Calculated properties

## acetone adsorbed on bare RuO2(110), coverage 0.85 per nm², intact
r2SCAN+rVV10 results
remark: the slab's magnetism is unchecked; the slab's magnetism is probably much exaggerated
net Bader charge on the adsorbate: 0.12 e
work function change on adsorption: -1.23 eV
magnitude of the adsorbate's Hirshfeld spin moment: 0.02 μB

## Cp adsorbed on Al/Ni-terminated NiAl(110) precovered with 6.4 Al(CH3) per nm², 0.94 nm² cell
rev-vdW-DF2 results
net Bader charge on the adsorbate: -0.15 e
work function change on adsorption: 0.78 eV
highest harmonic wavenumber of the adsorbate: 3144 cm-1

## adsorbed CH2C(N)N on Ni/Si-terminated NiSi(111)
rev-vdW-DF2 results
net Bader charge on the adsorbate: -2.71 e
work function change on adsorption (one adsorbate per 1.16 nm²): -0.31 eV
highest harmonic wavenumber of the adsorbate: 3069 cm-1

## AlMeCl2 adsorbed on hydroxylated monoclinic HfO2(-111), with 2.3 terminal OH and 2.3 bridging OH per nm², coverage 0.76 per nm², intact
r2SCAN+rVV10 results
remark: a bond of the surface opens
net Bader charge on the adsorbate: 0.18 e
vacuum level shift on adsorption: 0.41 eV

## O* on Mo(110) with 7.1 pre-adsorbed C* per nm², 1.12 nm² cell
rev-vdW-DF2 results
remark: the surface itself rearranges; the layer rearranges into a lower form than its reference; the layer has a lower arrangement that the search missed; the search may have missed a lower arrangement of the layer; may include a further rebuilding of the surface
net Bader charge on the adsorbate: -1.07 e
work function change on adsorption: -0.06 eV
highest harmonic wavenumber of the adsorbate: 527 cm-1

## adsorbed CH3N(CH2)CH3 on Al/Sc-terminated Al3Sc(111)
rev-vdW-DF2 results
net Bader charge on the adsorbate: -0.68 e
work function change on adsorption (one adsorbate per 1.16 nm²): -0.70 eV
highest harmonic wavenumber of the adsorbate: 3023 cm-1

## Si(CH3)3 adsorbed on the W(110) surface
rev-vdW-DF2 results
net Bader charge on the adsorbate: -0.28 e
work function change on adsorption (one adsorbate per 1.14 nm²): -0.75 eV
highest harmonic wavenumber of the adsorbate: 3034 cm-1

## ZrBr4 adsorbed on hydroxylated α-Al2O3(0001) with 15.3 × 10¹⁴ bridging OH per cm², coverage 0.73 per nm², intact
r2SCAN+rVV10 results
net Bader charge on the adsorbate: -0.10 e
vacuum level shift on adsorption: 2.05 eV

## SiMe2(NMe2)2 adsorbed on amorphous SiO2 with 4.1 Si-CH3 per nm², coverage 0.69 per nm², intact
r2SCAN+rVV10 results
remark: one small patch, and a learned potential made the glass
net Bader charge on the adsorbate: 0.02 e
vacuum level shift on adsorption: 0.11 eV

## ZnMe2 adsorbed on Ru(0001), with a quarter layer of O in hcp hollows (2×2), coverage 0.99 per nm², intact
r2SCAN+rVV10 results
remark: at best metastable, as a reacted form is lower in r2SCAN+rVV10
net Bader charge on the adsorbate: 0.06 e
work function change on adsorption: -0.44 eV

## HCO on Cl-precovered Rh(111) (6.0 Cl/nm²), 1.01 nm² cell
rev-vdW-DF2 results
net Bader charge on the adsorbate: -0.32 e
work function change on adsorption: 0.04 eV
highest harmonic wavenumber of the adsorbate: 2893 cm-1

## NEt3 adsorbed on bare Co(0001), coverage 1.19 per nm², intact
r2SCAN+rVV10 results
net Bader charge on the adsorbate: 0.00 e
work function change on adsorption: -1.64 eV
magnitude of the adsorbate's Hirshfeld spin moment: 0.03 μB